Computed values

COD overlayer on Rh(100), 1.16 nm² cell, cod: 1,5-cyclooctadiene by optB88-vdW//rev-vdW-DF2 (remark: not checked against measurements; a forced packing, past saturation) => mean adsorption energy (per adsorbate, negative for favorable adsorption) at a surface density of 4.3 nm⁻² -0.50 eV
adlayer of cod on Al/Cu-terminated θ-CuAl2(101), 1.41 nm² cell, cod: 1,5-cyclooctadiene by RPBE//rev-vdW-DF2 (remark: not checked against measurements) => mean adsorption energy (per adsorbate, negative for favorable adsorption) at a surface density of 0.7 nm⁻² 0.44 eV, mean adsorption energy (per adsorbate, negative for favorable adsorption) at a surface density of 1.4 nm⁻² 0.59 eV, mean adsorption energy (per adsorbate, negative for favorable adsorption) at a surface density of 2.1 nm⁻² 0.54 eV, mean adsorption energy (per adsorbate, negative for favorable adsorption) at a surface density of 2.8 nm⁻² 0.74 eV, mean adsorption energy (per adsorbate, negative for favorable adsorption) at a surface density of 3.6 nm⁻² 1.35 eV